First-principles data

We ran DFT-LDA on CuAgAl2Te4 (I-4) and found that its mixing enthalpy with respect to I-42d CuAlTe2 and I-42d AgAlTe2 is 4.26 meV per atom.